Calculated properties

[PBEsol ΔSCF on r2SCAN+rVV10 geometries] amorphous SiO2 with 4.1 OH per nm², N atom (in a molecule with no bond to the surface; bonded to 3 C; accepting an H bond from O) of intact adsorbed NMe3, coverage 0.69 per nm² (remark: not checked against measurements; one small patch, and a learned potential made the glass; the surface is metastable, as it has a lower form; at best metastable, as a reacted form is lower): core-level N 1s binding-energy shift (relative to N bonded to 3 C in gaseous NMe3) = 1.13 eV
[PBEsol ΔSCF on r2SCAN+rVV10 geometries] adsorbate-free Mo (110) facet, N atom (bonded to 2 C, and to Mo of the surface) of intact adsorbed pyridine, at a coverage of 0.89/nm² (remark: not checked against measurements): core-level N 1s binding-energy shift (relative to N bonded to 2 C in gaseous pyridine, after adding the adsorbate-free surface's work function) = -1.76 eV
[r2SCAN ΔSCF on r2SCAN+rVV10 geometries] bare Ir(111), N atom (in C2H6N; bonded to 2 C, and to Ir of the surface) of reacted Sn(NMe2)4 (split into C6H18N3Sn (on Ir) and C2H6N (on Ir)), coverage 0.98 per nm² (remark: not checked against measurements; other products may be lower): vacuum-referenced N 1s binding-energy shift (using the adsorbate-free surface work function) relative to N bonded to 2 C and Sn in gaseous Sn(NMe2)4 = -0.39 eV, ΔE_B(N 1s), initial-state part (vs. N bound to 2 C and Sn in gas-phase Sn(NMe2)4, adsorbate-free surface WF added) = 2.96 eV, final-state (screening) part of the N 1s shift (relative to N bonded to 2 C and Sn in gaseous Sn(NMe2)4, after adding the adsorbate-free surface's work function) = -3.35 eV
[r2SCAN ΔSCF] wurtzite AlN (P63mc), H–Ga defect pair (H_i–Ga_Al), charge +1, atom: N with 1 H at 1.01 Å, 2 Al at 1.89 Å and 1 Ga at 1.95 Å, 1.0 Å from the defect (remark: such values missed their lab check): change in nitrogen 1s binding energy from its perfect-crystal value = 1.61 eV, initial-state component of the nitrogen 1s XPS chemical shift, referenced to the defect-free host = 1.44 eV, final-state contribution to the N 1s core-level shift relative to the perfect crystal = 0.17 eV
[r2SCAN ΔSCF on r2SCAN+rVV10 geometries] clean (-111) face of HfO2 in the monoclinic phase, N atom (bonded to H and 2 Si, and to Hf of the surface) of intact adsorbed SiMe3(NHSiMe3), at a coverage of 0.76/nm² (remark: not checked against measurements; at best metastable, as a reacted form is lower): core-level N 1s binding-energy shift (relative to N bonded to H and 2 Si in gaseous SiMe3(NHSiMe3)) = 0.62 eV, initial-state part of the N 1s shift (relative to N bonded to H and 2 Si in gaseous SiMe3(NHSiMe3)) = 1.96 eV, final-state (screening) part of the N 1s shift (relative to N bonded to H and 2 Si in gaseous SiMe3(NHSiMe3)) = -1.34 eV
[HSE06 ΔSCF on r2SCAN geometries] β-Si3N4, N-on-Si antisite defect (N_Si), charge +1, atom: N with 4 N at 1.51 to 1.54 Å, part of the defect (remark: such values missed their lab check): N 1s BE shift referenced to the mean over N sites in the pristine host = 8.55 eV
[PBEsol ΔSCF on r2SCAN+rVV10 geometries] Ru(0001), with a full layer of H in fcc hollows, N atom (bonded to 2 C) of intact adsorbed 1,2,4-triazole, coverage 0.99 per nm² (remark: not checked against measurements; a charge-transfer final state, so the main line may lie higher): core-level N 1s binding-energy shift (relative to N bonded to 2 C in gaseous triazole, after adding the adsorbate-free surface's work function) = -0.99 eV
[HSE06 ΔSCF on r2SCAN+rVV10 geometries] bare alpha-Al2O3 (0001), N atom (in C2H6N; bonded to 2 C, and to Al of the surface) of reacted Ta(NMe2)5 (split into C8H24N4Ta (on Al and O) and C2H6N (on Al)), at a coverage of 0.73/nm² (remark: not checked against measurements; other products may be lower): core-level N 1s binding-energy shift (relative to N bonded to 2 C and Ta in gaseous Ta(NMe2)5, the mean over its unlike such atoms) = -0.88 eV